r²SCAN+rVV10 gives the cobalt precursor CCTBA adsorbed on a clean aluminum (111) surface (molecular adsorption, coverage 0.91 nm⁻²) (remark: at best metastable, as a reacted form is lower in r2SCAN+rVV10) a shortest nonbonded distance from adsorbate H to surface Al of 2.77 Å and a largest change in Co-Co bond length on adsorption of 0.013 Å.